Computed values

PdZn2Al6 (space group Immm) / r2SCAN / E_form: -0.23 eV per atom
C10H12IN3O6S (space group P21/m) / r2SCAN+rVV10 / E_form: -0.46 eV per atom
Sc12ZnIn3 (space group P4/mmm) / r2SCAN / E_form: -0.30 eV per atom
SrRhCd2 (space group Cmcm) / r2SCAN / E_form: -0.35 eV per atom
Ba2NbVS6 (space group C2/m) / r2SCAN / E_form: -1.69 eV per atom
Ba5Zn2 (space group C2/c) / r2SCAN / E_form: -0.09 eV per atom
C5H13KN2O9P2 (space group P-1) / r2SCAN+rVV10 / E_form: -0.97 eV per atom
La3Au4Zn4 (space group Immm) / r2SCAN / E_form: -0.68 eV per atom
Ba2Zn6Ge3 (space group P-62m) / r2SCAN / E_form: -0.36 eV per atom
CsK2Au3As2 (space group R-3m) / r2SCAN+rVV10 / E_form: -0.58 eV per atom
LuMnSi (space group Pnma) / r2SCAN / E_form: -0.66 eV per atom
Rb2HgTeO4 (space group I-4) / r2SCAN+rVV10 / E_form: -1.22 eV per atom
Zr6MoIn5 (space group P2/m) / r2SCAN / E_form: -0.34 eV per atom
Nb4AgAu5 (space group P4/mmm) / r2SCAN / E_form: -0.13 eV per atom
Ti4RhIn3 (space group P4/mmm) / r2SCAN / E_form: -0.38 eV per atom
Pd5CuIn2 (space group Pbam) / r2SCAN / E_form: -0.47 eV per atom
CrFe3Sb4 (space group P-3m1) / r2SCAN / E_form: 0.06 eV per atom
La3Pt8Cu (space group R3m) / r2SCAN / E_form: -0.96 eV per atom
CeMgInCl6 (space group P-31c) / r2SCAN+U / E_form: -2.09 eV per atom
ScZr2Ir3 (space group P-3m1) / r2SCAN / E_form: -0.94 eV per atom
MnTi3V2(PO4)6 (space group R3) / r2SCAN+U / E_form: -2.69 eV per atom
Rb2Pt3Se4 (space group Fmmm) / r2SCAN+rVV10 / E_form: -0.76 eV per atom
Y2BiSe (space group R-3m) / r2SCAN+rVV10 / E_form: -1.57 eV per atom
CaCe(BO3)2 (space group R-3) / r2SCAN / E_form: -3.11 eV per atom
Fr2GeAs2 (space group Ibam) / r2SCAN+rVV10 / E_form: -0.52 eV per atom
InNb6S8 (space group P-3) / r2SCAN / E_form: -1.22 eV per atom
Ti2VSi2 (space group P4/mbm) / r2SCAN / E_form: -0.74 eV per atom
CaLaAl (space group P63/mmc) / r2SCAN / E_form: -0.33 eV per atom
TlCuUTe3 (space group Cmcm) / r2SCAN+rVV10 / E_form: -0.66 eV per atom
SrGdAuSe3 (space group Cmcm) / r2SCAN+rVV10 / E_form: -1.68 eV per atom
La2Ni4AgSb3 (space group P-4m2) / r2SCAN / E_form: -0.65 eV per atom
La4Pd3Bi8 (space group P-4m2) / r2SCAN+rVV10 / E_form: -0.82 eV per atom